DFT results

crystal	system	functional	remark	isotropic ¹¹⁵In HFCC [MHz]	principal hyperfine parameter A_ii of ¹¹⁵In (smallest in magnitude) [MHz]	A_mid(¹¹⁵In) (hyperfine principal value of intermediate magnitude) [MHz]	principal value of A(¹¹⁵In) with the largest magnitude [MHz]
a-InGaZnO4 model prepared by cooling at 270 K/ps	In atom (neighbours O at 2.03, 2.11, 2.14, 2.20 and 2.22 Å; nearest metal In at 3.19 Å; 4.32 Å from the defect) at an O vacancy holding one H (charge 0; as H on metal; the missing O was bonded to 1 In, 1 Ga and 1 Zn; nearest metals Zn at 1.7 Å, In at 2.1 Å, Ga at 2.5 Å, Zn at 3.2 Å and Zn at 3.5 Å)	r2SCAN	not checked against measurements; a learned potential made the glass; this method's Ga and In couplings were 30 to 70% too small in two measured radicals; the isotropic part lacks core polarization; this form is never the stable one in HSE06	65.2	63.5	63.8	68.4